Computed values

## Nb2PtTa2 [Cm], +1.2% uniaxial strain along [010]
r²SCAN results
lattice parameter along the a axis: 10.06 Å
cell length b: 3.441 Å
lattice parameter c: 7.115 Å
ρ: 14.14 g/cm3
mean NN distance: 2.812 Å
d_min(Pt–first shell): 2.836 Å

## C5GeSi4 [Imm2]
r²SCAN results
remark: doubtful
harmonic average of the effective mass of holes over crystal directions: 0.521 m_e

## Al4Co6MnV [I4/mmm]
LDA results
magnetic moment: 0.5 μB per atom

## AlBr6Lu [C2]
r2SCAN+D3(BJ)-ATM+SOC results
remark: doubtful
harmonic average of the effective mass of holes over crystal directions: 0.916 m_e

## Ag6F8Sr [R-3], -3% uniaxial strain along [1-100]
RS-DDH results
theoretical Eg (direct): 3.374 eV

## Cd5STe4 [R3m], -1.6% uniaxial strain along [1-100]
HSE06 results
theoretical Eg (direct): 1.079 eV
strain-induced change in total energy: 1.134 meV/atom
axial stress under uniaxial loading (tensile positive): -0.672 GPa

## NiPtSi [P4/nmm]
r2SCAN-L results
DOS within ~0.2 eV of EF: 0.119 states/eV per atom

## La4Fe2Zn2BC [I4/mmm]
PBEsol+SOC results
theoretical Eg: 0.0 eV

## InAl2P2As [P3m1]
HSE06 results
remark: doubtful: it includes the strain energy of another functional's geometry
enthalpy of formation: -0.6 eV atom⁻¹

## CaLiP [P63/mmc]
rev-vdW-DF2 results
compression modulus: 53 GPa

## CSi5 [P2/m]
r²SCAN results
ρ: 2.551 g/cm3
mean NN distance: 2.085 Å
lattice parameter along the a axis: 5.071 Å
cell length b: 3.567 Å
lattice parameter c: 10.97 Å
β (conventional cell): 90.53 °

## Cu2ZnSnSe2S2 [Pmn21]
PET-MAD-S 1.6+D3(BJ) (machine-learned potential) results
cell volume per atom: 21 Å³/atom